Calculations on a neutral W interstitial in NbWIrO9 (P3) (36-atom cell, from the pure elements) with r2SCAN meta-GGA (remark: doubtful) yield a formation enthalpy of -7.75 eV.